Simulation summary

SnHfO₄ (010) surface [Cmmm], thickness t = 13.6 Å
functional: GGA-PBEsol
average nearest-neighbor distance ⟨dNN⟩: 2.021 Å
distance between the top and bottom atomic planes of the slab: 13.16 Å
minimum interatomic distance: 1.968 Å

Ti₃Pb (0001) surface [P6₃/mmc], thickness t = 9.4 Å
functional: LDA
average nearest-neighbor distance ⟨dNN⟩: 2.750 Å
distance between the top and bottom atomic planes of the slab: 7.765 Å
minimum interatomic distance: 2.695 Å

Mn2HgS3 [Imm2], (100) surface, 6.1 Å film
functional: GGA-PBE
average nearest-neighbor distance ⟨dNN⟩: 2.389 Å
distance between the top and bottom atomic planes of the slab: 4.537 Å
minimum interatomic distance: 2.335 Å

SnGe₂Si₃P₆, freestanding sheet
functional: GGA-PBEsol
average nearest-neighbor distance ⟨dNN⟩: 2.310 Å
z_max − z_min of the atomic positions: 4.957 Å
lattice parameter a: 7.198 Å
b-axis lattice constant: 10.71 Å
mean separation ⟨d⟩ between germanium and its 4 closest neighbors: 2.366 Å
mean separation ⟨d⟩ between tin and its 4 closest neighbors: 2.514 Å

MoW₂Si₆ (001) surface [C222], thickness t = 19.9 Å
functional: GGA-PBE
average nearest-neighbor distance ⟨dNN⟩: 2.526 Å
distance between the top and bottom atomic planes of the slab: 17.81 Å
minimum interatomic distance: 2.439 Å

WGeSi [I4mm], (110) surface, 4.6 Å film
functional: GGA-PBEsol
average nearest-neighbor distance ⟨dNN⟩: 2.533 Å
distance between the top and bottom atomic planes of the slab: 2.905 Å
minimum interatomic distance: 2.485 Å

CsSrBr3 [Pnma], (001) surface, 8.1 Å film
functional: GGA-PBEsol
average nearest-neighbor distance ⟨dNN⟩: 3.055 Å
distance between the top and bottom atomic planes of the slab: 6.904 Å
minimum interatomic distance: 2.890 Å

SnCu₂Ag (100) surface [Pmn2₁], thickness t = 6.7 Å
functional: GGA-PBEsol
average nearest-neighbor distance ⟨dNN⟩: 2.669 Å
distance between the top and bottom atomic planes of the slab: 4.879 Å
minimum interatomic distance: 2.618 Å

InTe [P6₃/mmc], freestanding sheet, thickness of 2 layers
functional: PBE+D3(BJ)
average nearest-neighbor distance ⟨dNN⟩: 2.825 Å
z_max − z_min of the atomic positions: 14.40 Å
mean interlayer distance: 8.799 Å

B2 ScAl [Pm-3m], (110) surface, 21.3 Å film
functional: GGA-PBEsol
average nearest-neighbor distance ⟨dNN⟩: 2.889 Å
distance between the top and bottom atomic planes of the slab: 19.30 Å
minimum interatomic distance: 2.858 Å

ordered GaTe₀.₅Se₀.₅ [P3̄m1], freestanding sheet, thickness of 3 layers
functional: PBE+D3(BJ)
average nearest-neighbor distance ⟨dNN⟩: 2.518 Å
z_max − z_min of the atomic positions: 21.18 Å
mean interlayer distance: 8.131 Å

alpha-PbO2-type GeO2 [Pbcn], (010) surface, 8.1 Å film
functional: GGA-PBE
average nearest-neighbor distance ⟨dNN⟩: 1.843 Å
distance between the top and bottom atomic planes of the slab: 7.146 Å
minimum interatomic distance: 1.808 Å

ordered Ga₀.₅Al₀.₅As (112̄0) surface [P3m1], thickness t = 10.0 Å
functional: GGA-PBEsol
average nearest-neighbor distance ⟨dNN⟩: 2.440 Å
distance between the top and bottom atomic planes of the slab: 8.440 Å
minimum interatomic distance: 2.405 Å

Co₂FeSi (110) surface [Fm3̄m], thickness t = 5.9 Å
functional: GGA-PBEsol
average nearest-neighbor distance ⟨dNN⟩: 2.365 Å
distance between the top and bottom atomic planes of the slab: 4.046 Å
minimum interatomic distance: 2.317 Å

BiSbTe₃ [R3m], freestanding sheet, thickness of 3 layers
functional: PBE+D3(BJ)
average nearest-neighbor distance ⟨dNN⟩: 3.053 Å
z_max − z_min of the atomic positions: 27.54 Å
mean interlayer distance: 10.05 Å

Zn₂BeS₃ (112̄0) surface [P3m1], thickness t = 3.7 Å
functional: r²SCAN
average nearest-neighbor distance ⟨dNN⟩: 2.128 Å
distance between the top and bottom atomic planes of the slab: 2.316 Å
minimum interatomic distance: 2.004 Å